Formula; Symmetry; Theory; Mean Bader charge (Ca) [e]; Mean Bader charge (Pt) [e]; Mean Bader charge (Au) [e]; Mean Bader charge (Ga) [e]
Ca2PtAu3Ga4; P-4m2; r2SCAN; 1.47; -1.02; -1.16; 0.39